{"compound": "scandium(III) sulfide", "space_group": "C2/c", "system": "(010) surface plane, 5.4 Å film", "method": "HSE06", "mean distance to the nearest neighbour [Å]": 2.439, "distance between the film's outermost nuclei [Å]": 3.573, "shortest distance between two atoms [Å]": 2.399}
{"compound": "MnAl5", "space_group": "P-62m", "system": "(10-10) surface plane, 12.1 Å film", "method": "LDA", "work function [eV]": 3.93}
{"compound": "zinc silicate", "space_group": "I-42d", "system": "Nb_Si center, 1 in 4", "method": "r2SCAN", "lattice constant a [Å]": 7.098, "lattice constant c [Å]": 6.625, "change in volume per atom [%]": 5.375}
{"compound": "ordered Sc0.125In0.375Al0.5N", "space_group": "P3m1", "system": "Pb_In center (site 3 of 3), 1 in 9", "method": "MACE-MPA-0 (machine-learned potential)", "substitution energy [eV]": 1.77}